DFT results

compound  space group  functional  result
Ca5Nb3O12  P-1  r2SCAN  density ρ 4.42 g/cc; energy above the lowest-energy combination of other phases 39 meV per atom; cohesive energy of the solid 6.36 eV/atom
BaSi2As2  P42mc  r2SCAN  density ρ 4.51 g/cc; energy above the lowest-energy combination of other phases 3 meV per atom; cohesive energy of the solid 4.07 eV/atom
NiMnS2  P63mc  r2SCAN+rVV10  density ρ 4.85 g/cc; energy above the lowest-energy combination of other phases 10 meV per atom; cohesive energy of the solid 4.43 eV/atom
HfFe3Ag2As4  Pm  r2SCAN+rVV10  density ρ 8.67 g/cc; energy above the lowest-energy combination of other phases 73 meV per atom; cohesive energy of the solid 4.25 eV/atom; electronic density of states at the Fermi level N(E_F) 0.43 per eV per atom
InAl3N4  Cm  r2SCAN  density ρ 4.51 g/cc; energy above the lowest-energy combination of other phases 86 meV per atom; cohesive energy of the solid 5.21 eV/atom
CoAu2Te5  P-1  r2SCAN+rVV10  density ρ 8.62 g/cc; energy above the lowest-energy combination of other phases 59 meV per atom; cohesive energy of the solid 3.20 eV/atom; electronic density of states at the Fermi level N(E_F) 0.26 per eV per atom
PbTiO4  Pbca  r2SCAN+rVV10  density ρ 7.72 g/cc; energy above the lowest-energy combination of other phases 38 meV per atom; cohesive energy of the solid 5.40 eV/atom
InOsO4  P-421m  r2SCAN  density ρ 8.64 g/cc; energy above the lowest-energy combination of other phases 7 meV per atom; cohesive energy of the solid 5.05 eV/atom
BaSrCu2S3  C2/c  r2SCAN  density ρ 4.51 g/cc; energy above the lowest-energy combination of other phases 20 meV per atom; cohesive energy of the solid 4.42 eV/atom
YSc2Bi2Te  P63/mmc  r2SCAN  density ρ 7.12 g/cc; energy above the lowest-energy combination of other phases 20 meV per atom; cohesive energy of the solid 4.27 eV/atom; electronic density of states at the Fermi level N(E_F) 0.51 per eV per atom
Ni2HfO4  P1  r2SCAN+U  density ρ 7.91 g/cc; energy above the lowest-energy combination of other phases 89 meV per atom
Y3RuSb6  P21  r2SCAN+rVV10  density ρ 6.67 g/cc; energy above the lowest-energy combination of other phases 71 meV per atom; cohesive energy of the solid 4.51 eV/atom; electronic density of states at the Fermi level N(E_F) 0.18 per eV per atom